DFT results

1. AlN(0001) slab with three F adatoms per four first-layer Al atoms, surface Al atom (bonded to 3 N, and to Cl of the adsorbate; 1.8 Å below the adsorbate-free surface's top heavy atom) beside reacted SiCl4 (split into Cl3Si (on F) and Cl (on Al)), coverage = 1.00/nm2: r2SCAN+rVV10 (remark: the slab has an unscreened polarization field; other products may be lower) shortest bond length Al-N 1.87 Å, longest bond length Al-N 1.90 Å, bond length Al-Cl (to the adsorbate) 2.30 Å
2. fcc PdH, structure optimized with r2SCAN: r²SCAN (remark: the lattice has imaginary phonons at 295 K in one or more functionals) ballistic conductance per area (across the (001) plane) 0.839 ×10¹⁵ S/m², ballistic conductance per area (across the (110) plane) 0.844 ×10¹⁵ S/m², ballistic conductance per area (across the (111) plane) 0.824 ×10¹⁵ S/m²
3. gas-phase reaction Sc(OMe)3 + H2O → Sc(OH)(OMe)2 + MeOH: transition-state theory on CCSD(T)//PBE0-D3(BJ) (remark: not checked against measurements; the saddle lies below the separated products; the reactants first form a complex; the barrier from the reactants' complex may be much higher; at the collision or kT/h limit) log10 of the rate per molecule in s⁻¹ under 100 Pa of the co-reactant (400 °C) 6.9
4. amorphous InGaZnO4 of low density (4.75 g/cm³), O atom (bonded to 2 In and 1 Ga; 3.33 Å from the defect) at interstitial H (charge -1; as a hydroxyl; nearest metals Ga at 2.6 Å, In at 2.9 Å, In at 3.0 Å, Ga at 3.8 Å and Zn at 3.8 Å): HSE06 on r2SCAN geometries (remark: such values missed their lab check; a learned potential made the glass; metals trap two of the electrons, and in HSE06 such forms are almost never as stable as charge +1) quadrupole coupling C_Q of ¹⁷O 4.02 MHz
5. decomposition Al(CH<sub>3</sub>)F<sub>2</sub>* → Al(CH<sub>3</sub>)F* + F* over Al-terminated γ-TiAl(110): rev-vdW-DF2 Al-F distance in the transition state (breaking bond) 3.16 Å, magnitude of the transition state's imaginary frequency (rigid slab) 113 cm-1, net Bader charge on the adsorbate in the transition state -1.46 e, zero-point correction to the forward barrier -0.02 eV
6. RuCl2(CO)3 adsorbed on Ru(0001) precovered with 9.8 H per nm², 1.02 nm² cell: rev-vdW-DF2 net Bader charge on the adsorbate -0.81 e, work function change on adsorption 0.20 eV, highest harmonic wavenumber of the adsorbate 2026 cm-1
7. reaction of HF(aq) with the low-k SiOCH model cluster Si(OH)<sub>2</sub>F-CH<sub>3</sub> that cleaves the Si–C bond, associative pathway, 3 additional explicit waters, etchant concentration 1 mol/L: ωB97M-V/C-PCM//B3LYP-D4 (remark: this method missed its lab check) Gibbs energy barrier at 25 °C (largest rise from the reactants or any minimum reached first) 158.7 kJ/mol, log10 of the Eyring rate per bond in s⁻¹ (25 °C, 1 mol/L of etchant) -15.0
8. isolated Cr atom on defective free-standing ML 1H-MoSe<sub>2</sub> (one V_Se, upper Se sublayer): RPBE on r2SCAN+rVV10 geometries (remark: the same calculation in r2SCAN+rVV10 missed its lab check) binding energy (at its deepest site, against the free atom, positive if bound) 2.31 eV, energy relative to the free atom (at the transition state for passing through) 0.42 eV, energy relative to an adatom on the pristine sheet (at its deepest site) -1.67 eV, energy relative to an adatom on the pristine sheet (at the transition state for passing through) 1.06 eV